Crystal; Space group; System; Functional; E_form [eV/atom]
AlVO3; R-3, No. 148; -; HSE06 hybrid DFT; -2.94
La13Ga2; P-1, No. 2; -; r2SCAN meta-GGA; -0.16
lithium thioantimonate; Pmn2_1, No. 31; -; HSE06 hybrid DFT; -0.95
ZnBeO2; Pna2_1, No. 33; -; r2SCAN meta-GGA; -2.28
YZr2Sn; Cmcm, No. 63; -; r2SCAN+rVV10; -0.56
sulfur tetrafluoride; P2_12_12_1, No. 19; -; r2SCAN+rVV10; -1.78
Ba2CdTe3; Pnma; -; r2SCAN+rVV10; -1.59
Zn3BeSe4; P-43m; -; r2SCAN+rVV10; -0.84
NaSmSe2; R-3m; -; r2SCAN+rVV10; -1.98
trirutile lithium hexafluorogermanate; -; -; HSE06 hybrid DFT; -2.86
Ga2BiAs; I-42d, No. 122; -; HSE06+D3; -0.17
Sc16In15SbS48; P1, No. 1; -; HSE06+D3; -1.40
Ni2HfSb; P6_3/mmc, No. 194; -; r2SCAN meta-GGA; -0.26
Th3AsN3; R3m; -; r2SCAN meta-GGA; -1.82
Bi4O3(BO3)2; P21/c; -; r2SCAN meta-GGA; -1.76
Mo16Ru48O; P3m1, No. 156; spin-restricted; r2SCAN meta-GGA; 0.07